{"compound": "fluorosilicate glass (SiOF) with 7% F (modelled as Si36F8O68)", "system": "one NO molecule", "method": "r2SCAN+rVV10", "remark": "not checked against measurements; the glass is a bond-switching model; the search can miss sites where the gas takes an electron or reacts", "solution energy at the lowest site (from the free gas, negative if bound, median over 5 cells) [eV]": -0.33, "solution energy at the lowest site with zero-point energy (from the free gas, negative if bound, median over 5 cells) [eV]": -0.30}
{"compound": "OH-terminated α-cristobalite SiO2(101) bearing 4.9 single Si–OH groups per square nanometer", "system": "O atom (in Cl3H3HfO4Ta; bonded to H and Ta; donating an H bond to O) of the adsorbed product of the step Ta-O-H* + HfCl4 → Ta-O-HfCl3* + HCl (earlier: TaCl5 binds at O-H and loses Cl as HCl, then H2O replaces the grafted group's Cl with OH, releasing HCl (four times)), adsorbate coverage of 0.61 per nm²", "method": "r2SCAN+rVV10", "remark": "the product may have lower forms", "bond length O-H [Å]": 0.98, "bond length O-Ta [Å]": 1.87, "hydrogen-bond length from H to its acceptor (donated to O) [Å]": 1.79, "height above the adsorbate-free surface's top heavy atom [Å]": 1.0}
{"compound": "the reaction Ti(Cp)* → Ti(cyclo[CCHCHCHCH])* + H* on Si-terminated TiSi(210) (axes b < c < a)", "method": "rev-vdW-DF2", "remark": "this method missed its lab check; the barrier may be too low, as DFT didn't follow the whole path", "activation barrier from the adsorbed reactant [eV]": 1.00}
{"compound": "W segregated at the Σ3 (111)[1-10] symmetric tilt grain boundary in fcc Cu", "system": "preferred segregation site, areal solute density 1/0.66 nm⁻²", "method": "DFT-r2SCAN", "shortest W-Cu distance from the solute [Å]": 2.56, "Bader charge of the W solute [e]": 0.59, "Voronoi volume of the W solute [Å³]": 12.0}